Simulation summary

Within LAK on r2SCAN geometries, an O atom (bonded to 2 Ga and 2 Zn at 1.85 to 2.25 Å) in amorphous In-Ga-Zn-O (In:Ga:Zn = 1:3:6) (pristine, quenched model 8) (remark: such values missed their lab check; a learned potential made the glass) is found to have an oxygen-17 quadrupolar coupling C_Q of -2.28 MHz.
Within transition-state theory on RPBE//r2SCAN+rVV10, the reaction O-H* + SiMeCl3 → O-SiMeCl2* + HCl (first ligand exchange) on hydroxylated α-Al₂O₃(0001) (15.3 bridging OH nm⁻²) (1.37 nm² supercell) (remark: r2SCAN+rVV10 missed its lab check on barriers) is found to have a log10 of the number of barrier crossings per second per free site from the gas at 1 Torr and 100 °C of -22.5, a log10 of the number of barrier crossings per second per free site from the gas at 1 Torr and 200 °C of -17.6, a log10 of the number of barrier crossings per second per free site from the gas at 1 Torr and 300 °C of -14.4 and a log10 of the number of barrier crossings per second per free site from the gas at 1 Torr and 400 °C of -12.1.
An O atom (bonded to 3 In and 1 Zn; 2.67 Å from the defect) at interstitial H (charge -1; as H on metal; nearest metals In at 1.8 Å, Zn at 2.2 Å, Zn at 2.5 Å, In at 2.7 Å and In at 3.0 Å) in amorphous InZnO_x (In/Zn = 2/1) was studied in HSE06 on r2SCAN geometries (remark: such values missed their lab check; a learned potential made the glass; usually not the lowest form at this charge; includes a lasting rearrangement of the glass), where its oxygen-17 quadrupolar coupling C_Q equals 2.72 MHz.
Within rev-vdW-DF2, the band of the Si-O stretch of OH bonded to Si (mixed with the Si-O stretch of O bonded to Hf and Si; one mode per cell) at the reacting site before the step (O)2Hf(NEtMe)2* + H2O → (O)2Hf(NEtMe)(OH)* + HNEtMe (earlier: Hf(NEtMe)4 binds at O-H and loses NEtMe as HNEtMe, then the grafted group loses NEtMe as HNEtMe to another O-H) on a-SiO₂ (4.1 OH/nm²) (cell area 1.5 nm²) (remark: such values missed their lab check in r2SCAN+rVV10; one small patch, and a learned potential made the glass) is found to have a ν̃_harm of 950 cm-1.
The point defect Er_Bi in Bi1 Sb1 Te3 (space group P2/m, No. 10) (ordered compound, μi set to the pure elements) was studied in HSE06 (remark: an unsure finite-size correction; the guest's 4f shell is frozen; not checked against measurements), where its formation energy for EF in the middle of the band gap equals -3.31 eV, its favoured charge state with the Fermi energy at the middle of the band gap equals 0.00 e and its energy of formation for net charge 0 with the electron chemical potential at the VBM equals -3.31 eV.
AlH(CH3)2 adsorbed on Al/Ir-terminated IrAl(110) precovered with 7.8 CH3 per nm² (1.02 nm² cell) was studied in optB88-vdW//rev-vdW-DF2 (remark: the same calculation in rev-vdW-DF2 missed its lab check on clean surfaces; an adsorbed state may be short-lived; a bond is so stretched that an adsorbate may be little more than its pieces; it may split as it lands; it binds differently on the clean surface), where its adsorption energy relative to that on the clean surface (positive = destabilized) equals 2.18 eV.
Within LAK on r2SCAN geometries, a Ga atom (bonded to 4 O; 3.28 Å from the defect) at interstitial H (charge -1; as H on metal; nearest metals Ga at 1.6 Å, Ga at 1.8 Å, Ga at 2.8 Å, Ga at 2.9 Å and Ga at 3.0 Å) in Ga₂O₃ with an amorphous structure (remark: such values missed their lab check; a learned potential made the glass; usually not the lowest form at this charge) is found to have a ⁷¹Ga quadrupolar coupling constant C_Q of -14.3 MHz.
Al diffusion along the Σ5 (001) twist grain boundary in bcc Mo was studied in r2SCAN (remark: this method missed its lab check), where its Em(Al_Mo–V_Mo) along [310] equals 1.18 eV, its Em(Al_Mo–V_Mo) along [1̄30] equals 1.18 eV, its Al interstitial(cy) migration barrier along [310] equals 1.56 eV and its Al interstitial(cy) migration barrier along [1̄30] equals 1.56 eV.
Within r2SCAN, interstitially incorporated Mo in amorphous Al₃O₃N (charge +4 e, most stable site in each amorphous cell, cell-averaged) (remark: this method missed its lab check; a learned potential made the glass) is found to have a dNN of Mo of 1.90 Å.
The point defect Re_Hf in ordered Hf₀.₅Zr₀.₅O₂ (space group P1̄, No. 2) (chemically ordered alloy) was studied in DD-RSH-CAM, where its emission bandwidth at 300 K for hole capture by a center of charge 0 equals 0.77 eV.
Within optB86b-vdW on r2SCAN geometries, vacancy-mediated migration of iron in Al1 Os1 (space group Pm3̄m, No. 221) (replacing aluminum, with an aluminum-site vacancy as its partner) (remark: the same calculation in r2SCAN missed its lab check) is found to have an activation energy of diffusion at a fixed vacancy concentration of 4.07 eV.
Within r2SCAN with semicore states, an O atom (bonded to 3 In and 1 Ga at 1.88 to 2.29 Å) in amorphous In-Ga-Zn oxide (In:Ga:Zn = 2:1:3) (defect-free, quenched sample 5) (remark: such values missed their lab check; a learned potential made the glass; the sign means little, as η is near 1) is found to have an oxygen-17 quadrupolar coupling C_Q of -3.37 MHz.
Vacancy-mediated migration of tungsten in Al1 Sc1 (space group Pm3̄m, No. 221) (starting from W_Sc + V_Sc, lowest-energy pair with W moved to the Al site) was studied in r2SCAN (remark: this method missed its lab check), where its activation energy of diffusion at a fixed vacancy concentration equals 1.30 eV.
gaseous Ge(hmds)(OH)⁻ (doublet, anion of: (bis(trimethylsilyl)amido)(hydroxo)germanium) was studied in ωB97X-D3(BJ), where its Hirshfeld partial charge on germanium equals -0.06 e, its HPA charge on N(SiMe₃)₂ equals -0.63 e, its Hirshfeld charge of the hydroxo ligand equals -0.30 e, its Hirshfeld spin population ρ_spin(Ge) equals 0.70, its Hirshfeld spin population on the bis(trimethylsilyl)amido ligand equals 0.22 and its sum of Hirshfeld spin populations on O and H of the hydroxo ligand equals 0.08.
Within HSE06, a near-interface germanium interstitial in HfO₂/SiO₂/strained Si₀.₇₅Ge₀.₂₅(001) (lattice-matched in plane to Si) (7.0 Å into the Si0.75Ge0.25 from interface 4, the lower (001) face of Si0.75Ge0.25 against SiO2, bonded to 2 Ge + 4 Si at charge +2, bonded to 3 Si at charge -2) (remark: one site in one model; one charge is only metastable; not converged with the cell's size; this method missed its lab check) is found to have a trap energy ET − Ev in Si₀.₇₅Ge₀.₂₅ band-edge reference, vertical transition -2 → -1 of 0.90 eV, a Franck-Condon relaxation energy in charge state -1 after the vertical transition from -2 of 0.23 eV and a configuration-coordinate difference ΔQ between the -1 and -2 charge states of 4.5 amu^½ Å.
Within r2SCAN, an O atom (bonded to 2 In and 1 Zn; 3.06 Å from the defect) at interstitial H (charge -1; as H on metal; nearest metals Zn at 1.8 Å, In at 1.9 Å, In at 2.9 Å, In at 3.3 Å and In at 3.4 Å) in amorphous In-Ga-Zn oxide (In:Ga:Zn = 10:1:1) (remark: not checked against measurements; a learned potential made the glass; the structure isn't a minimum in HSE06; usually not the lowest form at this charge; without the cell's charged background, about 0.2 eV higher per unit of positive charge; with the core hole its sign may differ) is found to have an O 1s binding energy shift without final-state effects, relative to the O average in the defect-free film of -0.08 eV and a ΔEB(O 1s, initial state) with respect to the same site in the defect-free cell of -0.10 eV.